Compound & Space group & System & Functional & r_min(Mg–P), charge state q = +2 [angstrom] \\
\hline
InAlP2 & P-4m2 & interstitial Mg & hybrid DFT (HSE06) & 2.44 \\